formula; system; theory; remark; NQCC C_Q for ¹⁷O [MHz]
amorphous In-Ga mixed oxide with a molar In-to-Ga ratio of 1:2; "O atom (bonded to 1 In and 2 Ga; to 1 In and 3 Ga without the defect; 3.20 Å from the defect) at an O vacancy (charge +2; the missing O was bonded to 2 In and 1 Ga; nearest metals In at 2.1 Å, Ga at 2.2 Å, In at 2.5 Å, In at 2.9 Å and In at 3.1 Å)"; LAK on r2SCAN geometries; "such values missed their lab check; a learned potential made the glass; includes a lasting rearrangement of the glass; the sign means little, as η is near 1"; 3.67
amorphous In-Ga mixed oxide with a molar In-to-Ga ratio of 2:1; "O atom (bonded to 3 In and 1 Ga; 3.90 Å from the defect) at interstitial H (charge -1; as a hydroxyl; nearest metals In at 2.4 Å, In at 2.5 Å, In at 2.5 Å, In at 2.6 Å and Ga at 3.0 Å)"; LAK on r2SCAN geometries; "such values missed their lab check; a learned potential made the glass; metals trap two of the electrons, and in HSE06 such forms are almost never as stable as charge +1; includes a lasting rearrangement of the glass"; -1.76